DFT results

Ca adatom on Al₄Ca(112) (I4/mmm, Al termination), most stable termination, unreconstructed / RPBE (remark: not checked against measurements) / E_form^eff (T = 300 °C, vs. bulk crystal at exact stoichiometry) 1.07 eV
Ta adatom on Al/Ta-terminated D022 Al3Ta(112), unreconstructed surface / PBEsol (remark: not checked against measurements; its lowest form is Ta on Al's site plus Al adatom) / E_form^eff (T = 300 °C, vs. bulk crystal at exact stoichiometry) 1.71 eV
tantalum disilicide (TaSi₂) in P6₂22, native Ta interstitial / r2SCAN (remark: not checked against measurements) / effective energy of formation of the defect at 300 °C, stoichiometric crystal 6.93 eV
the Ni adatom on Ni/Si-terminated L12 Ni3Si(110), ideal cut, lowest-energy termination / RPBE (remark: not checked against measurements; uses lower magnetic states in which it wasn't relaxed) / E_form^eff (T = 300 °C, vs. bulk crystal at exact stoichiometry) 0.30 eV
the Ta vacancy on Si-terminated CuAl2-type Ta2Si(211), top atoms shifted to the lowest form found in the cut's own cell / PBEsol (remark: not checked against measurements; a lower form of the defect may exist; this form of the face wouldn't be stable in equilibrium) / E_form^eff (T = 300 °C, vs. bulk crystal at exact stoichiometry) 1.51 eV
Pt2Al3 in P-3m1, Al on Pt's site paired with one Pt vacancy / RPBE (remark: the same calculation in r2SCAN missed its lab check on diffusion in compounds) / effective energy of formation of the defect at 300 °C, stoichiometric crystal 2.84 eV
Al₃Hf in I4/mmm, vacant Hf site, Strukturbericht D0_22 / RPBE (remark: the same calculation in r2SCAN missed its lab check on diffusion in compounds) / effective energy of formation of the defect at 300 °C, stoichiometric crystal 1.82 eV
Zr4Al3 in P6/mmm, Zr on Al's site paired with one Al vacancy / RPBE (remark: the same calculation in r2SCAN missed its lab check on diffusion in compounds) / effective energy of formation of the defect at 300 °C, stoichiometric crystal 2.55 eV
dipalladium silicide (Pd₂Si) in P6̄2m, vacant Si site / r2SCAN (remark: this method missed its lab check on diffusion in compounds; the crystal distorts easily, so it may depend on the cell) / effective energy of formation of the defect at 300 °C, stoichiometric crystal 1.45 eV
Al vacancy on the Al-terminated (210) surface of CsCl-type RhAl, most stable termination, unreconstructed / RPBE (remark: not checked against measurements) / E_form^eff (T = 300 °C, vs. bulk crystal at exact stoichiometry) 0.30 eV
Al vacancy on the Al-terminated (101) surface of D0_22 Al₃Nb, most stable termination, unreconstructed / PBEsol (remark: not checked against measurements; this ideal face wouldn't be stable in equilibrium) / E_form^eff (T = 300 °C, vs. bulk crystal at exact stoichiometry) -0.41 eV
rhodium vacancy on the (100)-oriented surface of B20-structured RhSi with both Rh and Si in the terminating layer, most stable termination, unreconstructed / RPBE (remark: not checked against measurements) / E_form^eff (T = 300 °C, vs. bulk crystal at exact stoichiometry) 1.02 eV
titanium adatom on the silicon-terminated (021) face of C49-phase TiSi₂, unreconstructed surface / r2SCAN (remark: not checked against measurements; uses lower magnetic states in which it wasn't relaxed; another, rearranged cut of this plane is lower; this ideal face wouldn't be stable in equilibrium) / E_form^eff (T = 300 °C, vs. bulk crystal at exact stoichiometry) 1.45 eV
cobalt disilicide (CoSi₂) in Fm3̄m, native Co interstitial / PBEsol (remark: not checked against measurements) / effective energy of formation of the defect at 300 °C, stoichiometric crystal 0.59 eV
Al vacancy on Al-terminated θ-CuAl2(110), as-cleaved surface cell kept, top atoms shifted to the lowest minimum found / PBEsol (remark: not checked against measurements) / E_form^eff (T = 300 °C, vs. bulk crystal at exact stoichiometry) 0.52 eV
Rh adatom on Rh-terminated Pnma Rh2Si(100), most stable termination, unreconstructed / RPBE (remark: not checked against measurements) / E_form^eff (T = 300 °C, vs. bulk crystal at exact stoichiometry) 0.42 eV
the Zr adatom on Al/Zr-terminated L12 Al3Zr(111), ideal cut / RPBE (remark: not checked against measurements; its lowest form is Zr on Al's site plus Al adatom; uses lower magnetic states in which it wasn't relaxed) / E_form^eff (T = 300 °C, vs. bulk crystal at exact stoichiometry) 2.32 eV
Al vacancy on Al/Lu-terminated C15 Al2Lu(110), most stable termination, unreconstructed / RPBE (remark: not checked against measurements; its lowest form is Al vacancy plus Al on Lu's site plus Lu on Al's site; this ideal face wouldn't be stable in equilibrium) / E_form^eff (T = 300 °C, vs. bulk crystal at exact stoichiometry) 0.69 eV
single aluminum adatom on the aluminum-terminated (100) face of CsCl-structured ScAl, most stable termination, unreconstructed / r2SCAN (remark: not checked against measurements) / E_form^eff (T = 300 °C, vs. bulk crystal at exact stoichiometry) 1.13 eV
adsorbed Ni atom on Si-terminated NiSi(101) (MnP type), as-cleaved surface cell kept, top atoms shifted to the lowest minimum found / PBEsol (remark: not checked against measurements; may depend on the cell's size; this form of the face wouldn't be stable in equilibrium) / E_form^eff (T = 300 °C, vs. bulk crystal at exact stoichiometry) 0.13 eV
V_Li at the Al/Li-terminated L1_2 Al₃Li(110) surface, as-cleaved surface cell kept, top atoms shifted to the lowest minimum found / r2SCAN (remark: not checked against measurements; this form of the face wouldn't be stable in equilibrium) / E_form^eff (T = 300 °C, vs. bulk crystal at exact stoichiometry) 0.57 eV
ruthenium monoaluminide (RuAl) in Pm3̄m, V_Ru-V_Al divacancy / r2SCAN (remark: this method missed its lab check on diffusion in compounds; its lowest form is 2 × Ru vacancy plus Ru on Al's site; uses lower magnetic states in which it wasn't relaxed) / effective energy of formation of the defect at 300 °C, stoichiometric crystal 3.69 eV
Al₃Ni in Pnma, native Al interstitial / r2SCAN (remark: not checked against measurements; its lowest form is Al on Ni's site plus Ni interstitial) / effective energy of formation of the defect at 300 °C, stoichiometric crystal 2.02 eV / Eb (Al on Ni's site and Ni interstitial, > 0 is attractive) 0.81 eV
dinickel silicide (Ni₂Si) in Pnma, native Si interstitial / RPBE (remark: not checked against measurements; its lowest form is Si on Ni's site plus Ni interstitial) / effective energy of formation of the defect at 300 °C, stoichiometric crystal 3.83 eV / Eb (Si on Ni's site and Ni interstitial, > 0 is attractive) 1.41 eV
silicon vacancy on the Si/Ti-terminated (101̄0) face of Ti₅Si₃ in the Mn₅Si₃ structure, most stable termination, unreconstructed / PBEsol (remark: not checked against measurements; uses lower magnetic states in which it wasn't relaxed) / E_form^eff (T = 300 °C, vs. bulk crystal at exact stoichiometry) 0.57 eV
Al adatom on Al-terminated A15 Mo3Al(210), most stable termination, unreconstructed / RPBE (remark: not checked against measurements; may include the magnetism of the slab's underside; this ideal face wouldn't be stable in equilibrium) / E_form^eff (T = 300 °C, vs. bulk crystal at exact stoichiometry) -0.96 eV
Al adatom on Al/Y-terminated D019 Al3Y(10-10), most stable termination, unreconstructed / PBEsol (remark: not checked against measurements) / E_form^eff (T = 300 °C, vs. bulk crystal at exact stoichiometry) 0.31 eV
aluminum vacancy on the Al/Ru-terminated (112) face of Ru₂Al₃ in the Os₂Al₃ structure, most stable termination, unreconstructed / RPBE (remark: not checked against measurements; this ideal face wouldn't be stable in equilibrium; uses lower magnetic states in which it wasn't relaxed) / E_form^eff (T = 300 °C, vs. bulk crystal at exact stoichiometry) 0.87 eV
Ni adatom on Al-terminated D513 Ni2Al3(0001), most stable termination, unreconstructed / r2SCAN (remark: not checked against measurements; this ideal face wouldn't be stable in equilibrium) / E_form^eff (T = 300 °C, vs. bulk crystal at exact stoichiometry) 0.78 eV
lanthanum disilicide (LaSi₂) in I4₁/amd, lanthanum-on-silicon-site plus silicon monovacancy pair / PBEsol (remark: the same calculation in r2SCAN missed its lab check on diffusion in compounds) / effective energy of formation of the defect at 300 °C, stoichiometric crystal 4.58 eV
RuSi in Pm-3m, Si on Ru's site paired with one Ru vacancy / RPBE (remark: the same calculation in r2SCAN missed its lab check on diffusion in compounds; may depend on the cell's size) / effective energy of formation of the defect at 300 °C, stoichiometric crystal 3.08 eV
iridium monosilicide (IrSi) in Pnma, vacant Ir site / RPBE (remark: the same calculation in r2SCAN missed its lab check on diffusion in compounds; the perfect crystal would probably distort at 0 K; the crystal distorts easily, so it may depend on the cell; may not be converged with the cell's size) / effective energy of formation of the defect at 300 °C, stoichiometric crystal 1.75 eV